Calculated properties

r2SCAN meta-GGA gives V_O–H complex near the a-La2O3/a-SiO2 interface (2.4 Å into the amorphous La2O3 from interface 1) (remark: one site in one model; the passivant doesn't stay bonded at the defect; an unsure charge correction; its depth differs with its charge; the same calculation in HSE06 missed its lab check) a trap energy E_T − E_V for the +3/+1 transition, with respect to the a-La2O3 valence band of 2.08 eV.